Simulation summary

Within optB88-vdW//rev-vdW-DF2, CoH(PF3)* → CoH* + PF3* on Co(0001) (remark: this method puts whole depositions too far uphill; a ligand is bound by another atom than usual) is found to have a reaction energy for separately adsorbed reactants and products of 0.06 eV.
adsorbed SiH2CH3 on Si-terminated NbSi2(10-12) was studied in RPBE//rev-vdW-DF2 (remark: the same calculation in rev-vdW-DF2 missed its lab check), where its E_f [CH4(g)/SiH4(g)/H2(g) reference] equals -0.07 eV.
Within transition-state theory on RPBE//r²SCAN+rVV10, the reaction O-SiMe2(NMe2)* + H → O-SiMe(NMe2)* + CH4 (ligand's removal by a hydrogen atom; following O-H* + SiMe2(NMe2)2 → O-SiMe2(NMe2)* + HNMe2; the grafted Si is bonded to one O of the surface) on α-cristobalite SiO2(101) with single silanols (one OH per surface Si) at 4.9 per nm² (1.63 nm² slab cell) (remark: not checked against measurements) is found to have a log10 of the reaction rate per free site in s⁻¹ from the gas at 1 Torr and 100 °C of -9.8, a log10 of the reaction rate per free site in s⁻¹ from the gas at 1 Torr and 200 °C of -6.6, a log10 of the reaction rate per free site in s⁻¹ from the gas at 1 Torr and 300 °C of -4.5 and a log10 of the reaction rate per free site in s⁻¹ from the gas at 1 Torr and 400 °C of -3.1.
The reaction Ru(PhEt)(Et-chd·H)* + H2 → RuH(PhEt)(Et-chd·H)* + H* (with that H on an atom that held the fragment) on amorphous TiO2 with 4.1 OH sites per square nanometer on which Ru(PhEt)(Et-chd) has chemisorbed by Ru-O bond formation and H transfer from surface O-H to the Et-chd ligand (lateral cell area: 1.46 nm²) was studied in r²SCAN+rVV10 (remark: one patch of a glass that a learned potential made; the precursor's own reaction is doubtful), where its partial charge of the reacting O atom at the transition state from Bader analysis equals -1.00 e and its partial charge of the reacting Ru atom at the transition state from Bader analysis equals 0.86 e.
The reaction Al(iBu)3 → C12H26Al* + H* (by C-H scission; Al(iBu)3 = triisobutylaluminium) on pristine Ru(0001) (lateral cell area: 1.57 nm²) was studied in rev-vdW-DF2//r²SCAN+rVV10 (remark: r2SCAN+rVV10 missed its lab check on barriers; a lower path may exist), where its transition-state energy relative to the adsorbed state equals 0.45 eV and its apparent activation energy relative to the separated reactants equals -2.18 eV.
An In atom (bonded to 5 O; 3.10 Å from the defect) at interstitial H (charge -1; as H on metal; nearest metals Ga at 1.6 Å, In at 2.9 Å, Zn at 2.9 Å, In at 3.1 Å and Zn at 3.1 Å) in reduced-density amorphous InGaZnO4 (ρ = 4.75 g cm⁻³) was studied in LAK on r²SCAN geometries (remark: such values missed their lab check, which had only other elements; a learned potential made the glass; the structure isn't a minimum in HSE06; usually not the lowest form at this charge; includes a lasting rearrangement of the glass), where its C_Q (e²qQ/h) of ¹¹⁵In equals 200 MHz.
a free pair of neutral neon and scandium atoms (lowest state found, referenced to the free atoms) was studied in scalar-relativistic ωB97M-V (remark: not checked against measurements), where its E_int at R = 0.9 Å equals 70.10 eV, its E_int at R = 1 Å equals 47.80 eV, its E_int at R = 1.1 Å equals 32.37 eV, its E_int at R = 1.2 Å equals 21.47 eV, its E_int at R = 1.3 Å equals 13.99 eV and its E_int at R = 1.4 Å equals 9.011 eV.
a free pair of neutral scandium and bismuth atoms (unrestricted formalism, lowest electronic state obtained) was studied in scalar-relativistic r²SCAN, where its expectation value of the total spin-squared operator S² at r = 0.3 Å equals 0.00, its expectation value of the total spin-squared operator S² at r = 0.35 Å equals 0.00, its expectation value of the total spin-squared operator S² at r = 0.4 Å equals 0.00, its expectation value of the total spin-squared operator S² at r = 0.45 Å equals 0.00, its expectation value of the total spin-squared operator S² at r = 0.5 Å equals 0.00 and its expectation value of the total spin-squared operator S² at r = 0.6 Å equals 2.02.
Within r²SCAN+rVV10, MoCl5 adsorbed on a full inhibitor layer of (dimethylamino)trimethylsilane (bound by SiMe3(NMe2) + H* → SiC3H9* + C2H7N; 3.9 per nm²), less one molecule per cell, on OH-terminated amorphous Ta2O5 (4.7 OH nm⁻²) (lateral cell area: 1.27 nm²) (remark: not checked against measurements; one patch of a glass that a learned potential made; the slab has a lower form) is found to have an adsorption energy of the intact molecule, negative when bound of -0.52 eV.
An O atom (of a hydroxyl; neighbours Zn at 2.01 Å (which has 4 O), In at 2.12 Å (5 O); H at 0.971 Å; 0.97 Å from the defect) at interstitial H (charge -1; as a hydroxyl; nearest metals Zn at 2.4 Å, Zn at 2.5 Å, In at 2.7 Å, In at 2.7 Å and In at 3.5 Å) in amorphous indium zinc oxide with an atomic In:Zn ratio of 5:1 was studied in LAK on r²SCAN geometries (remark: such values missed their lab check; a learned potential made the glass; it may ionize in a larger cell; metals trap two of the electrons, and in HSE06 such forms are almost never as stable as charge +1; includes a lasting rearrangement of the glass), where its ¹⁷O C_Q equals -6.88 MHz and its EFG asymmetry parameter η equals 0.45.
Within r²SCAN on HSE06 geometries, F on the O site (F_O) in m-O2Zr (charge 0, spin 1/2, on the O site with 3 Zr at a mean 2.09 Å, about C1 symmetry, nucleus: Zr with 7 O at 2.03 to 2.29 Å, 3.95 Å from the atom with the most spin) (remark: hardly checked against measurements for such a metal; the orbital term is left out, and may be large; the isotropic part lacks core polarization; in a test radical the isotropic part was over 25% off the all-electron value) is found to have a ⁹¹Zr dipolar hyperfine term T (A∥ = a_iso + 2T) of 0.97 MHz.
CHOH(a) → HCO(a) + H(a) on NiAl(110)-Al/Ni was studied in harmonic transition-state theory on RPBE//rev-vdW-DF2, where its log10 of the forward rate constant in s⁻¹ at 200 °C equals 7.6, its log10 of the forward rate constant in s⁻¹ at 300 °C equals 8.6, its log10 of the forward rate constant in s⁻¹ at 400 °C equals 9.2 and its log10 of the reverse rate coefficient in s⁻¹ per surface site at 300 °C, for unit coverages of the reacting species equals 1.8.
a single B atom adsorbed on a suspended h-BN monolayer was studied in r²SCAN+rVV10 (remark: not checked against measurements), where its neutral-defect formation energy with μ_B from α-B equals 5.63 eV, its E^f(q = 0) at the B-rich limit equals 5.63 eV and its E^f(q = 0) at the N-rich limit equals 8.32 eV.
Mo(C2H5)F5* → Mo(C2H4)F5* + H* on Mo(110) was studied in harmonic transition-state theory on RPBE//rev-vdW-DF2 (remark: only an estimate, as no saddle converged; a reactant or product has no intact minimum), where its log10 of the reverse rate coefficient in s⁻¹ per surface site at 300 °C, for unit coverages of the reacting species equals 5.6.
gas-phase dissociative attachment (e + SiF(NH2)3 → NH2 + SiF(NH2)2⁻) was studied in PBE0-D3(BJ)//ωB97X-D3(BJ) (remark: not checked against measurements), where its 0 K thermochemical threshold energy equals 3.70 eV.
Within r²SCAN-D4/SMD//B3LYP-D4, the cleavage of the Si–H bond in the Si(SiH3)(SnH3)(OH)–H cluster model of SiGeSn by OH⁻ in aqueous solution (associative pathway, 3 additional explicit waters, etchant concentration 1 mol/L) (remark: this method missed its lab check; the change with temperature is unreliable) is found to have a base-10 logarithm of the per-bond Eyring rate in s⁻¹ at 80 °C and an etchant concentration of 1 mol L⁻¹ of 4.4.